DFT results

Q: What does GGA-PBEsol give for the (100) surface of Fe3Co (space group Pmma) (5.9 Å film)?
A: The near-Fermi-level density of states (DOS, window half-width ≈ 0.2 eV) is 0.906 states/eV per atom, the spin polarization near E_F is -48.28 % and the max. atomic spin moment m_s is 2.715 μB.

Q: What does GGA-PBEsol give for the (11-20) surface plane of Al6LuTh (space group #187) (6.3 Å thick)?
A: The near-Fermi-level density of states (DOS, window half-width ≈ 0.2 eV) is 0.799 states/eV per atom.

Q: What does DFT-LDA give for the (001) surface of rock-salt ZrN (space group Fm-3m) (11.5 Å film)?
A: The near-Fermi-level density of states (DOS, window half-width ≈ 0.2 eV) is 0.326 states/eV per atom.

Q: What does DFT-LDA give for the (10-10) surface plane of hexagonal close-packed Ag (7.5 Å thick) (remark: doubtful)?
A: The near-Fermi-level density of states (DOS, window half-width ≈ 0.2 eV) is 0.277 states/eV per atom.

Q: What does GGA-PBEsol give for the (100) surface plane of CFe2SiTh (space group #63) (5.8 Å thick)?
A: The near-Fermi-level density of states (DOS, window half-width ≈ 0.2 eV) is 1.044 states/eV per atom, the spin polarization near E_F is -29.94 % and the max. atomic spin moment m_s is 0.833 μB.

Q: What does GGA-PBEsol give for a (110)-oriented film of CuSn4 (approx. thickness 8 Å, Au instead of the outermost Sn) (remark: doubtful)?
A: The near-Fermi-level density of states (DOS, window half-width ≈ 0.2 eV) is 0.433 states/eV per atom.

Task: estimate the PW91 result for a (100) film of WP (about 9 Å thick, with N for the outermost P).
Answer: near-Fermi-level density of states (DOS, window half-width ≈ 0.2 eV) 0.585 states/eV per atom

Task: estimate the GGA-PBEsol result for the (110) surface plane of NTi (9.0 Å thick).
Answer: near-Fermi-level density of states (DOS, window half-width ≈ 0.2 eV) 0.396 states/eV per atom

Q: What does GGA-PBE give for the (100) surface plane of NiPtW (space group #44) (4.1 Å thick)?
A: The near-Fermi-level density of states (DOS, window half-width ≈ 0.2 eV) is 1.047 states/eV per atom.

Task: estimate the r²SCAN result for the (11-20) surface plane of AsSb (space group #160) (18.3 Å thick).
Answer: near-Fermi-level density of states (DOS, window half-width ≈ 0.2 eV) 0.171 states/eV per atom

Task: estimate the r²SCAN result for the (10-10) surface plane of CrPTi (space group #189) (16.6 Å thick) (remark: doubtful).
Answer: near-Fermi-level density of states (DOS, window half-width ≈ 0.2 eV) 0.627 states/eV per atom

Task: estimate the DFT-LDA result for C2TaV (space group #166).
Answer: near-Fermi-level density of states (DOS, window half-width ≈ 0.2 eV) 0.405 states/eV per atom and mean Fermi velocity ⟨v_F⟩ 4.966 10⁵ m/s

Q: What does GGA-PBEsol give for the (11-20) surface plane of ordered W0.5Mo0.5N (space group #156) (8.7 Å thick)?
A: The near-Fermi-level density of states (DOS, window half-width ≈ 0.2 eV) is 0.563 states/eV per atom.

Task: estimate the GGA-PBE result for the (100) surface plane of Ge2Si2TaTi (space group #5) (10.6 Å thick).
Answer: near-Fermi-level density of states (DOS, window half-width ≈ 0.2 eV) 0.495 states/eV per atom

Q: What does DFT-LDA give for the (001) surface of MnS2 (space group Pa-3) (11.0 Å film)?
A: The near-Fermi-level density of states (DOS, window half-width ≈ 0.2 eV) is 0.796 states/eV per atom, the spin polarization near E_F is -74.37 % and the max. atomic spin moment m_s is 3.069 μB.

Q: What does r²SCAN give for the (11-20) surface plane of ordered Hf0.5Zr0.5 (space group #187) (9.5 Å thick) (remark: doubtful)?
A: The near-Fermi-level density of states (DOS, window half-width ≈ 0.2 eV) is 0.604 states/eV per atom.

Q: What does GGA-PBE give for the (010) surface plane of MnP-type PdSn (4.0 Å thick) (remark: doubtful)?
A: The near-Fermi-level density of states (DOS, window half-width ≈ 0.2 eV) is 0.329 states/eV per atom.

Task: estimate the DFT-LDA result for the (110) surface plane of MoRuV2 (space group #225) (8.5 Å thick).
Answer: near-Fermi-level density of states (DOS, window half-width ≈ 0.2 eV) 0.876 states/eV per atom

Task: estimate the GGA-PBE result for a (111) film of Au (about 9 Å thick, with In for the outermost Au) (remark: doubtful).
Answer: near-Fermi-level density of states (DOS, window half-width ≈ 0.2 eV) 0.384 states/eV per atom

Task: estimate the GGA-PBEsol result for the (110) surface plane of HgSnTi2 (space group #47) (4.8 Å thick).
Answer: near-Fermi-level density of states (DOS, window half-width ≈ 0.2 eV) 1.270 states/eV per atom

Q: What does PW91 give for the (10-11) surface plane of In (space group #166) (11.5 Å thick) (remark: doubtful)?
A: The near-Fermi-level density of states (DOS, window half-width ≈ 0.2 eV) is 0.624 states/eV per atom.

Q: What does rVV10 give for the (0001) surface plane of ω-Zr (space group #191) (11.4 Å thick)?
A: The near-Fermi-level density of states (DOS, window half-width ≈ 0.2 eV) is 1.310 states/eV per atom.

Q: What does GGA-PBE give for the (010) surface plane of HfTa3 (space group #65) (9.5 Å thick)?
A: The near-Fermi-level density of states (DOS, window half-width ≈ 0.2 eV) is 1.545 states/eV per atom.

Task: estimate the r²SCAN+D3(BJ)-ATM result for the (100) surface of ZrTa2C3 (space group P21/m) (5.5 Å film).
Answer: near-Fermi-level density of states (DOS, window half-width ≈ 0.2 eV) 0.475 states/eV per atom